When a neutral Co vacancy (VCo) in AuCo2S4 in I4_1/amd, tetragonal (28-atom cell) is calculated with GAM, the density of states within about 0.4 eV of the Fermi level is 0.606 states/eV per atom. We ran PBEsol+SOC on the (0001) surface of Ni2Co in P-3m1, trigonal (6.0 Å film) and found that its magnetic moment is 1.1 μB per atom. When a 2D sheet of GaIn5TeSe5 is calculated with r2SCAN meta-GGA (remark: doubtful), the electron affinity is 4.2 eV. When a sheet of SbSe2 in R-3m (4 layers) is calculated with PBEsol+D3(BJ), the density of states within about 0.2 eV of the Fermi level is 0.634 states/eV per atom. We ran BLYP on AlGa2ScN4 in Cmmm, orthorhombic and found that its theoretical widest gap near the Fermi level is 0.336 eV and its theoretical gap between filled and empty levels is 0.336 eV. When a neutral O vacancy (site 9 of 12) in BaPdI4O12 in P1 (36-atom cell, from the pure elements) is calculated with GGA-PBEsol, the formation energy is 1.5 eV. We ran r2SCAN meta-GGA on the (11-20) surface of NiMnF6 in R-3, rhombohedral (12.4 Å film) and found that its mean distance to the nearest neighbour is 1.814 Å, its distance between the film's outermost nuclei is 12.22 Å and its shortest distance between two atoms is 1.718 Å. We ran GGA-PBEsol on the (110) surface of NbFr2Br6 in Fm-3m, cubic (11.4 Å film) and found that its work function is 4.3 eV. When the (11-20) surface of VMnRbCl6 in P312, trigonal (9.5 Å film) is calculated with SevenNet-l3i5 (machine-learned potential) (remark: doubtful: the cells may differ in a second way, such as a distortion that only some of them made, so their differences needn't come from the stated change), the surface energy is 0.1 J/m². When the (100) surface of Ga4InAs2Sb3 in I-4m2, tetragonal (8.5 Å film) is calculated with TM, the electron affinity is 4.1 eV. When InAl3Ru4Mg8 in Imm2, orthorhombic is calculated with r2SCAN meta-GGA, the mean distance from Al to its 3 nearest neighbours is 2.514 Å. When the (10-10) surface of AlTaZrC in P6_3mc, hexagonal (8.2 Å film) is calculated with PET-MAD-S 1.6 (machine-learned potential), the surface energy is 2.6 J/m². When Sb substituting for S (site 1 of 2) in a sheet of TiS2I2 (1 in 12) is calculated with r2SCAN+D3(BJ), the net spin moment of the cell is 1 μB and the largest spin moment on one atom is 0.236 μB. We ran PBEsol+D3(BJ) on the (010) surface of TlSrO2Br in P2_1/m, monoclinic (4.4 Å film) (remark: doubtful: it includes the strain energy of another functional's geometry) and found that its surface energy is 0.6 J/m². We ran r2SCAN+D3(BJ) on a Te-on-As substitution (TeAs) in Bi4As2S3 in P-3m1, trigonal (1 in 8) and found that its lattice constant a is 4.152 Å, its lattice constant c is 16.10 Å, its mean distance from the doped site to its 6 nearest neighbours is 3.122 Å and its change in volume per atom is 1.634 %. We ran r2SCAN meta-GGA on the (010) surface of double perovskite IrCeSr2O6 (8.8 Å film) and found that its surface energy is 1.2 J/m². We ran GGA-PBEsol on neutral antisite Ga on the Al sublattice (GaAl) (next to 4 N) in Al2Ga6N5As3 in P1, triclinic (32-atom cell) (remark: doubtful: it relaxed to a cell whose proportions differ from the given one's by over 8%) and found that its density of states within about 0.4 eV of the Fermi level is 0.072 states/eV per atom. When the (101) surface of CoNb4As in P4/mcc, tetragonal (5.9 Å film) is calculated with HSE06 hybrid DFT, the density of states within about 0.2 eV of the Fermi level is 0.552 states/eV per atom. When InPt4Eu in F-43m, cubic is calculated with GGA-PBEsol, the lattice constant a is 7.579 Å. When a neutral C interstitial in Y6GaAs2Se3 in C2/m (36-atom cell) is calculated with HSE03, the density of states within about 0.4 eV of the Fermi level is 0.226 states/eV per atom. When NbCrSr2O6 in C2/m, monoclinic is calculated with GGA-PBEsol (remark: not the ground state), the largest spin moment on one atom is 2.342 μB. We ran HSE06 hybrid DFT on the (010) surface of Sc2Te3 in Immm (8.7 Å film) and found that its theoretical smallest direct gap is 1.438 eV. When the (110) surface of Zr4Ta2C5 in C2/m (9.3 Å film) is calculated with r2SCAN meta-GGA, the work function is 2.7 eV. When neutral antisite Ag on the Co sublattice (AgCo) in Cu4AgCo in P4mm, tetragonal (54-atom cell) is calculated with r2SCAN meta-GGA, the density of states within about 0.4 eV of the Fermi level is 0.398 states/eV per atom, the spin polarisation near the Fermi level is -27.74 %, the net spin moment of the cell is 14.08 μB and the largest spin moment on one atom is 1.905 μB.